DFT results

tetragonal Y2Ni3PtGa4 intermetallic (space group P-4m2) by r2SCAN => Ga 4s electron count per atom (filled states) 1.2, Ga 4s-band center vs. EF (occupied states) -6.88 eV, Ga 4p electron count per atom (filled states) 2.4, Ga 4p-band center vs. EF (occupied states) -3.10 eV
orthorhombic scandium palladium silicide (Sc4Pd7Si2) (space group Pbam) by r2SCAN => Sc 3d electron count per atom (filled states) 1.7, Sc 3d-band center vs. EF (occupied states) -2.43 eV, Pd 4d electron count per atom (filled states) 9.3, Pd 4d-band center vs. EF (occupied states) -3.64 eV, Si 3p electron count per atom (filled states) 3.1, Si 3p-band center vs. EF (occupied states) -3.76 eV